Simulation summary

Calculations on an N atom (in C10H26HfN3; bonded to 2 C and Hf; one of 2 alike) of the adsorbed product of the step O-Hf(NEt2)3* → O-Hf(NHEt)(NEt2)2* + CH2=CH2 (earlier: Hf(NEt2)4 binds at O-H and loses NEt2 as HNEt2) on (101) surface of α-cristobalite SiO$_2$ with a single-silanol density of 4.9 nm⁻² (coverage 0.61 per nm²) with HSE06 ΔSCF on r2SCAN+rVV10 geometries (remark: its lab check passed, but had no case like this; the product may have lower forms) yield a binding energy E$_b$ of the nitrogen 1s level with respect to the vacuum level of the surface without adsorbates (calibrated to one measured line) of 402.71 eV.

Calculations on the reaction [C2H3O2]* + Ru(EtCp)2 → EtCp* + [C2H3O2]Ru(EtCp)* (Ru(EtCp)2 = bis(ethylcyclopentadienyl)ruthenium) at a full inhibitor layer of acetic acid (bound by AcOH → C2H3O2* + ½ H2; 7.4 per nm²) on clean W(110) (1.48 nm² cell, gas at 10 Pa) with transition-state theory on rev-vdW-DF2//r2SCAN+rVV10 (remark: not checked against measurements; from a constrained structure, not a true saddle; with estimated vibrations) yield a log10[k(250 °C)/s⁻¹] for the adsorbed precursor state reacting of -78.4.

Calculations on an O atom (bonded to 1 In, 1 Ga and 2 Zn; 3.55 Å from the defect) at interstitial H (charge +1; as a hydroxyl; nearest metals Zn at 2.5 Å, Ga at 2.5 Å, In at 2.6 Å, Zn at 2.6 Å and In at 2.9 Å) in InGaZnO$_4$ with an amorphous structure with HSE06 on r2SCAN geometries (remark: such values missed their lab check; a learned potential made the glass; includes a lasting rearrangement of the glass) yield a ¹⁷O quadrupolar coupling constant C_Q of -1.18 MHz.

Calculations on the step AlCl(ad) + H(ad) → HCl(ad) + Al(ad) on the Mo (321) facet with harmonic transition-state theory on rev-vdW-DF2 (remark: this method missed its lab check on barriers; no saddle, and the path may rise further) yield a 200 °C forward rate constant per site at unit coverages, log10(k/s⁻¹) of -10.8, a 300 °C forward rate constant per site at unit coverages, log10(k/s⁻¹) of -6.4 and a 400 °C forward rate constant per site at unit coverages, log10(k/s⁻¹) of -3.3.

With ωB97M-V//ωB97X-D3(BJ), we obtain for the gas-phase dissociative electron attachment e⁻ + MoOCl(OtBu) → MoCl(OtBu)⁻ + O (remark: not checked against measurements) a thermodynamic energy threshold E$_{thr}$ at 0 K of 5.20 eV.

With r²SCAN, we obtain for an O atom (bonded to 3 Ga; 3.12 Å from the defect) at interstitial H (charge -1; as a hydroxyl; nearest metals Ga at 2.4 Å, Zn at 2.7 Å, Ga at 2.9 Å, In at 3.1 Å and In at 3.2 Å) in a-InGaZnO (In:Ga:Zn = 1:3:2) (remark: such values missed their lab check; a learned potential made the glass; metals trap two of the electrons, and in HSE06 such forms are almost never as stable as charge +1; includes a lasting rearrangement of the glass) a ¹⁷O quadrupolar coupling constant C_Q of 6.25 MHz and an EFG tensor asymmetry of 0.16.

Calculations on ZnO (wurtzite), Cd content 25% of cation sites ((0001) film at -1% biaxial strain, one quasi-random Zn36Cd12O48 cell) with r2SCAN+rVV10 yield an average Born effective charge of Zn perpendicular to the c axis of 2.13 e, a mean Z*$_{33}$ of Zn (3 ∥ c) of 2.18 e, an average Born effective charge of Cd perpendicular to the c axis of 2.22 e, a mean Z*$_{33}$ of Cd (3 ∥ c) of 2.30 e, an average Born effective charge of O perpendicular to the c axis of -2.15 e and a mean Z*$_{33}$ of O (3 ∥ c) of -2.21 e.

Calculations on an O atom (neighbours Ga at 1.84 Å (which has 4 O), Ga at 1.86 Å (4 O), Ga at 1.91 Å (5 O)) in Ga$_2$O$_3$ with an amorphous structure (defect-free, quenched sample 1, 1 eV broadening, energy scale calibrated to ZnO's measured peak) with LAK with a full core hole on r2SCAN geometries (remark: not checked against measurements; a learned potential made the glass) yield an O K-edge XAS peak cross-section (1st of 2 peaks) of 0.98 Mb and an O K-edge XAS intensity at the top of peak 2 of 2 (as a cross section) of 1.09 Mb.

Calculations on GaN (wurtzite), Y content 16.7% of cation sites ((0001) film at -3% biaxial strain, one quasi-random Ga40Y8N48 cell) with LDA (remark: not checked against measurements) yield a k_t² of 1.4 %.

With r2SCAN+rVV10 with PBEsol's Born charges and ε∞, we obtain for rutile-phase TiO$_2$ containing 2 Sc in place of Ti and 1 vacant O site per 8 formula units (lowest arrangement found, (001) film at -2% biaxial strain, space group Imm2, the ideal rutile cell's axes a ≤ b, single domain at 0 K and fixed strain) (remark: this method missed its lab check; undoped rutile TiO2 comes out much too soft) a Tr(ε$_{static}$)/3 of 37.1, a static ε$_r$ perpendicular to the film surface of 41.9, an ε$_a$(0) of 34.6, a zero-frequency dielectric constant for E ∥ b of 34.7 and an ε$_c$(0) of 41.9.

Calculations on TiSi$_2$ (Strukturbericht C54), (131) twin boundary, P on Si site (substituting for Si 0.4 Å from the boundary plane, one solute atom per 0.73 nm², with a the shortest axis and c the longest) with r²SCAN (remark: not checked against measurements) yield an energy change on moving the solute from a substitutional site in bulk TiSi$_2$ to the segregation site of -0.09 eV.

Calculations on the aqueous cleavage of the Si-O bond of Si(OSiH3)2(SiH3)-OSiH3 (a cluster model of silicon's native oxide) by F⁻ (3 further explicit waters, etchant at 1 mol/L, associative path) with LC-ωPBE-D3(BJ)/SMD//B3LYP-D4 (remark: this method missed its lab check) yield a ΔG‡ at 25 °C (maximum rise in G from the reactants or any prior minimum) of 79.2 kJ/mol and a log₁₀(k$_{TST}$/s⁻¹) per bond (25 °C, [etchant] = 1 M) of -1.1.

Calculations on Si substituting for Ni at the Σ5 (310)[001] symmetric tilt grain boundary in NiAl with the CsCl structure (one solute atom per 0.78 nm²) with RPBE (remark: not checked against measurements) yield an effect of solute on work of separation, per solute atom, Rice-Wang (positive = cohesion-enhancing, negative = embrittling), ground-state solute site on either fracture surface of -0.94 eV.

With HSE, we obtain for O at an interstitial site paired with C at the N position (O$_{\mathrm{i}}$–C$_{\mathrm{N}}$) in beta-Si$_3$N$_4$ (charge +2, spin 1/2, on the N site with 3 Si at a mean 1.73 Å, about C1 symmetry, nucleus: C with 1 O at 1.38 Å, 1 N at 1.46 Å and 1 Si at 1.85 Å, part of the defect and with the most spin) a carbon-13 contact hyperfine coupling of 121 MHz, a dipolar part of the ¹³C hyperfine interaction, (A∥ − A$_{iso}$)/2 of 77.0 MHz, a Voronoi spin population of the atom of 0.697 electrons, a l = 0 projected spin population in the atom's PAW sphere of 0.030 electrons and a p-projected spin magnetization within the atom's PAW sphere of 0.400 electrons.

Calculations on Sr-substituted polar orthorhombic Hf$_{0.5}$Zr$_{0.5}$O$_2$ with Sr on 3.12% of cation sites and 1.56% of the O sites vacant to compensate it ((001) film at +3% biaxial strain, one quasi-random Zr16Hf15SrO63 cell) with GGA-PBEsol (remark: not checked against measurements) yield a mean static relative permittivity at constant strain of 29.5, a film k value (static, out-of-plane, fixed strain) of 30.7, an orientationally averaged ε$_∞$ of 5.24, a static dielectric tensor component ε$_{11}$ at fixed strain, with 1 along the long axis a of 23.3, a constant-strain static dielectric constant, b-axis component of 34.7 and a static relative permittivity ε$_r$ along the polar c-axis at constant strain of 30.7.

Calculations on gaseous Zn(OH)(dmap) (name: (1-dimethylamino-2-propoxo)(hydroxo)zinc) with ωB97M-V//ωB97X-D3(BJ) (remark: the ion is at best metastable) yield a weight of Zn-centered 4s orbitals in the relaxed anion's excess-electron orbital of 50 %, a weight of O-centered 2p orbitals in the relaxed anion's excess-electron orbital of 12 %, a proportion of the additional electron's orbital in the relaxed negative ion not described by the free atoms' occupied shells of 29 % and a r$_{rms}$ (added-electron orbital, anion at its optimized geometry) of 2.2 Å.

Calculations on F at an interstitial site (F$_{\mathrm{i}}$) in alpha-MoTe$_2$ (in the growth that favours it most, with chemical potentials relative to the elements of -3.18 eV for F) with r2SCAN+rVV10 with HSE06 band edges (remark: a lower state may be missing; not checked against measurements) yield a formation energy (charge +1, Fermi level at VBM) of 1.49 eV, a formation energy (charge -1, Fermi level at VBM) of 1.91 eV and a defect formation enthalpy with the Fermi energy at midgap of 1.31 eV.

Calculations on a wurtzite-type GaN(0001) capacitor with Ti-terminated TiN(111) electrodes at zero bias (8 cation planes thick, rock-salt TiN strained to fit the film, abrupt single-domain model) with RPBE on r2SCAN+rVV10 geometries (remark: not checked against measurements; the electrode is strained by up to 6.6%; carriers spilled into the film in r2SCAN+rVV10, so barriers and fields reflect a pinned band edge, not the interface) yield an out-of-plane internal field E$_{int}$ in the film (positive if parallel to the polarization) of 3.7 MV/cm.

Calculations on Er on Ga's site in zinc-blende GaAs [F-43m] with r2SCAN with HSE06 band edges yield an only stable charge state q of 0.00 e.

Calculations on a Zn atom (bonded to 4 O at 1.91 to 2.03 Å) in amorphous oxide of In and Zn in the atomic ratio 5:1 (defect-free, quenched sample 1) with LAK on r2SCAN geometries (remark: such values missed their lab check; a learned potential made the glass) yield a ⁶⁷Zn NQCC (C_Q) of 19.7 MHz.

With r²SCAN, we obtain for an In atom (neighbours O at 2.09, 2.14, 2.16, 2.17, 2.25 and 2.30 Å; nearest metal Zn at 2.91 Å; 4.92 Å from the defect) at an O vacancy (charge +1; the missing O was bonded to 2 In and 1 Ga; nearest metals In at 2.0 Å, In at 2.1 Å, Ga at 2.8 Å, Zn at 3.7 Å and Ga at 3.8 Å) in amorphous In-Ga-Zn oxide (In:Ga:Zn = 2:1:1) (remark: a learned potential made the glass; this form is never the stable one in HSE06) a site-projected s spin magnetisation (PAW sphere) of 0.001 electrons, a p-projected spin density integrated over the atomic PAW sphere of 0.001 electrons and a d component of the site-projected spin magnetisation (PAW sphere) of 0.000 electrons.

Calculations on the gas-phase reaction Ir(OAc)3 → Ir(OAc)2 + OAc with a collision-limit estimate on PBE0-D3(BJ) (remark: not checked against measurements) yield a maximum possible log10 k∞ at 200 °C, k∞ in s⁻¹ of -13.9, a maximum possible log10 k∞ at 300 °C, k∞ in s⁻¹ of -7.9 and a maximum possible log10 k∞ at 400 °C, k∞ in s⁻¹ of -3.8.

Calculations on the gas-phase dissociative electron attachment e⁻ + HCOCl → HCO + Cl⁻ with PBE0-D3(BJ)//ωB97X-D3(BJ) (remark: not checked against measurements) yield a thermodynamic energy threshold E$_{thr}$ at 0 K of 0.07 eV.

Calculations on the etch step (*Ge)3GeH + HCl(g) → (*Ge)3GeCl + H2(g) (HCl replacing H) on Ge(111), with one H on each top Ge atom (1.25 nm² cell) with r2SCAN+rVV10 (remark: its k-points omit Γ, so the gap may be too wide) yield a vacuum-aligned HOMO level of the starting slab of -4.69 eV, a slab conduction band minimum (CBM) including surface states, relative to vacuum, before reaction of -3.21 eV and a highest occupied eigenvalue of the reacted slab, referenced to the vacuum level, with no gas-phase products present of -4.99 eV.

Calculations on the reactant complex of the gas-phase reaction Al(CH3)3 + cyclo[NHSiH2NHSiH2] → Al(NHSiH2NHSiH2CH3)(CH3)2 (singlet; second reactant: a molecular model of a silazane ring of two Si; surface modeled: silicon nitride) with PBE0-D3(BJ)//ωB97X-D3(BJ) (remark: not checked against measurements; a structure keeps a stray imaginary mode) yield a 298 K enthalpy referenced to the isolated reactants of -88.1 kJ/mol.

With r2SCAN+rVV10, we obtain for acetic acid adsorbed on TiN(111), with a full layer of O in the places of the next N (coverage 1.08 per nm², reacted: split into C2H3O2 (on Ti) and H (on O), 1 O-H bond opened) (remark: not checked against measurements; an idealized termination; other products may be lower) a reactive adsorption energy from the gas (negative if exothermic) of -1.31 eV.

Calculations on 3C-SiC (F-43m) with P on 3.12% of the C sites (1.5×10²¹ cm⁻³) (periodic array of neutral dopants, at the undoped r2SCAN lattice, no spin-orbit coupling) with HSE06 on r2SCAN geometries (remark: not checked against measurements) yield a Fermi velocity relative to that of the undoped band, corrected for supercell zone folding of 1.02, a spectral weight of the band crossing E$_F$ after unfolding of 92 %, a P contribution to the band at the Fermi level of 3.3 % and a site-projected band weight at the Fermi surface (replaced atom, before doping) of 0.9 %.

With r2SCAN+rVV10, we obtain for wurtzite-structure Al$_{0.75}$Sc$_{0.25}$N containing 4.17 at.% magnesium and 4.17 at.% hafnium relative to total cations (stress-free, one quasi-random Al32Sc12Hf2Mg2N48 cell) an average Born effective charge of Mg perpendicular to the c axis of 1.86 e, a mean Z*$_{33}$ of Mg (3 ∥ c) of 1.93 e, an average Born effective charge of N perpendicular to the c axis of -2.72 e and a mean Z*$_{33}$ of N (3 ∥ c) of -2.90 e.

With GGA-PBEsol, we obtain for Ti-substituted Hf$_{0.5}$Zr$_{0.5}$O$_2$ (monoclinic, P21/c) with a Ti cation fraction of 6.25% (clamped to the polar phase's (111) plane at +3% biaxial strain, in its own lowest orientation, one quasi-random Hf15Zr15Ti2O64 cell) (remark: not checked against measurements) a pseudocubic lattice parameter, shortest axis of 4.950 Å, a b$_{pc}$ (a$_{pc}$ ≤ b$_{pc}$ ≤ c$_{pc}$) of 5.125 Å and a longest pseudocubic lattice constant of 5.318 Å.

Calculations on the gas-phase dissociative ionization e⁻ + SBr2 → SBr + Br⁺ + 2 e⁻ with PBE0-D3(BJ)//ωB97X-D3(BJ) (remark: not checked against measurements) yield a thermodynamic energy threshold E$_{thr}$ at 0 K of 13.85 eV.

Calculations on a freestanding (110) thin film (t = 1.2 nm) of Al1 Co1 [Pm-3m, cubic] (6 atomic layers, with 8.9 F atoms/nm² adsorbed in an ordered layer on the top face) with r2SCAN on rescaled PBEsol geometries yield a Fermi-level DOS normalized per conductor atom of 0.419 states/(eV atom).

Calculations on H at an interstitial site paired with Cl at the S position (H$_{\mathrm{i}}$–Cl$_{\mathrm{S}}$) in 2H-MoS$_2$ (2H polytype, at the measured lattice, charge 0, Cs symmetry, local vibrational mode: the 2nd highest of 5, a bend or wag of H across its bonds to Mo and Cl) with GGA-PBEsol yield a mode frequency (harmonic) of 712 1/cm.